Computed values

Q: What does HSE06 give for an O vacancy holding one H (charge 0; as H on metal; the missing O was bonded to 1 Ga and 2 Zn; nearest metals Ga at 1.7 Å, Zn at 2.8 Å, Zn at 2.8 Å, In at 3.0 Å and In at 3.6 Å) in low-density amorphous InGaZnO4 (4.75 g/cm³) (remark: not checked against measurements; a learned potential made the glass)?
A: The Eq − ½(E_(q−1) + E_(q+1)) (> 0: charge state q never stable) is 1.08 eV.

Task: estimate the HSE06 result for an O vacancy with one H 2.2 Å away (charge 0; as H on metal; the missing O was bonded to 2 Ga and 1 Zn; the metals nearest to the vacant site are Ga at 1.9 Å, Zn at 2.5 Å, Ga at 2.7 Å, Zn at 3.1 Å and Zn at 3.2 Å) in amorphous mixed oxide of indium, gallium and zinc in the atomic proportions 1:1:2 (remark: not checked against measurements; a learned potential made the glass).
Answer: Eq − ½(E_(q−1) + E_(q+1)) (> 0: charge state q never stable) 1.17 eV

Q: What does HSE06 give for interstitial H (charge 0; as H on metal; nearest metals In at 1.9 Å, Ga at 2.5 Å, In at 3.0 Å, Zn at 3.2 Å and In at 3.3 Å) in amorphous mixed oxide of indium, gallium and zinc in the atomic proportions 2:1:1 (remark: not checked against measurements; a learned potential made the glass; the structure isn't a minimum in HSE06)?
A: The −U/2 with U = E(q+1) + E(q−1) − 2E(q), positive if this form is never stable, counting only the hydride at -1 is 2.71 eV.

Q: What does HSE06 give for an O vacancy holding one H (charge 0; as H on metal; the missing O was bonded to 1 In, 2 Ga and 1 Zn; nearest metals Zn at 1.7 Å, Ga at 1.9 Å, Ga at 2.3 Å, In at 2.7 Å and Ga at 3.2 Å) in amorphous mixed oxide of indium, gallium and zinc in the atomic proportions 1:3:6 (remark: not checked against measurements; a learned potential made the glass; it may ionize in a larger cell)?
A: The Eq − ½(E_(q−1) + E_(q+1)) (> 0: charge state q never stable) is 0.69 eV.

Task: estimate the HSE06 result for interstitial H (charge 0; as H on metal; nearest metals Zn at 1.9 Å, Zn at 2.8 Å, Zn at 3.0 Å, In at 3.0 Å and In at 3.1 Å) in indium zinc oxide (amorphous, 5 In per 1 Zn) (remark: not checked against measurements; a learned potential made the glass).
Answer: −U/2 with U = E(q+1) + E(q−1) − 2E(q), positive if this form is never stable, counting only the hydride at -1 1.87 eV

Task: estimate the HSE06 result for an O vacancy (charge +1; the missing O was bonded to 1 In and 2 Ga; nearest metals Ga at 1.7 Å, In at 2.1 Å, Ga at 2.1 Å, Ga at 3.2 Å and In at 3.2 Å) in amorphous In-Ga oxide (In:Ga = 3:1) (remark: not checked against measurements; a learned potential made the glass).
Answer: Eq − ½(E_(q−1) + E_(q+1)) (> 0: charge state q never stable) 1.11 eV

Q: What does HSE06 give for an O vacancy holding one H (charge 0; as H on metal; the missing O was bonded to 1 In, 1 Ga and 1 Zn; nearest metals Zn at 2.3 Å, Ga at 2.4 Å, In at 2.6 Å, Ga at 2.9 Å and Zn at 3.1 Å) in amorphous mixed oxide of indium, gallium and zinc in the atomic proportions 1:4:1 (remark: not checked against measurements; a learned potential made the glass)?
A: The Eq − ½(E_(q−1) + E_(q+1)) (> 0: charge state q never stable) is 1.04 eV.

Task: estimate the HSE06 result for an O vacancy holding one H (charge 0; as H on metal; the missing O was bonded to 2 In and 1 Ga; nearest metals Ga at 1.9 Å, In at 2.0 Å, In at 2.3 Å, Ga at 3.3 Å and Zn at 3.4 Å) in amorphous In-Ga-Zn oxide (In:Ga:Zn = 3:2:1) (remark: not checked against measurements; a learned potential made the glass; it may ionize in a larger cell).
Answer: Eq − ½(E_(q−1) + E_(q+1)) (> 0: charge state q never stable) 1.46 eV